DFT results

## SrCuF4 [I4/mcm], (001) surface
r²SCAN+U+rVV10 results
remark: may be polar
specific surface energy: 2.27 J/m^2

## ZnAlSbTe [R3m]
r²SCAN+rVV10 results
volume per atom: 29.0 Å³ per atom

## orthorhombic ZrAu₃(001) surface [Pmmn]
r²SCAN+rVV10 results
WF: 4.65 eV

## tetragonal BaGaBi₂(116) surface [I4/mmm]
r²SCAN+rVV10 results
specific surface energy: 0.51 J/m^2

## rocksalt PbTe, neutral Pb-site vacancy (V(Pb)), lead-rich environment
r²SCAN+rVV10 results
E_f: 2.12 eV

## Sr(SCN)2 [C2/c], (100) surface
r²SCAN results
ionization energy: 6.67 eV

## monoclinic Na₂Ni₃O₅ [C2/m]
r²SCAN+U+rVV10 results
ΔEf: -1.29 eV/atom

## tetragonal LiInO₂
r²SCAN results
net magnetic moment μ: 0.00 μB/atom

## Tm2SnTe [I41/amd]
RPBE results
RPBE adsorption energy of H: 0.32 eV

## Zr3C2 [Fddd]
r²SCAN results
volume per atom: 15.7 Å³ per atom

## Nb4SiC2 [Cmcm]
r²SCAN results
Wulff shape elongation: 1.16
equilibrium crystal shape (ECS) flatness: 1.033
dominant facet family's share of the equilibrium crystal shape (ECS) area: 55 %
mean specific surface energy of the Wulff polyhedron: 2.20 J/m^2
5 nm particle formation energy: -0.412 eV/atom
equilibrium morphology sphericity: 0.89

## orthorhombic Pr₅NiSb₂ [Pbam]
r²SCAN+rVV10 results
shear modulus G: 30 GPa
Young's modulus: 78 GPa

## monoclinic ZnSbO₂Cl(100) surface [P2₁/m]
band alignment in G0W0 (on r²SCAN's bands) results
IP (G0W0): 8.46 eV
G0W0 electron affinity of the most stable surface: 3.85 eV

## cubic ZrCu₄Ag(111) surface [F4̄3m], slab: large
r²SCAN results
Cl adsorption energy (r2SCAN): -1.95 eV
r²SCAN adsorption energy of OH: -1.31 eV
r2SCAN adsorption energy of Cl relative to that of OH: -0.632 eV

## orthorhombic Ge₄Se₉ [Pca2₁], Sb-for-Ge substitution (Sb(Ge))
the study of a defect (r²SCAN+rVV10, against HSE06's band edges) results
defect formation energy at mid-gap under the most favorable growth conditions: 0.93 eV

## Ca5Sn2As6 [Pbam], (100) surface
r²SCAN+rVV10 results
specific surface energy: 0.65 J/m^2